When tetragonal Ge2 Mn2 Sm1 [I4/mmm] is calculated with r2SCAN, the average volume per atom is 18.6 Å3/atom.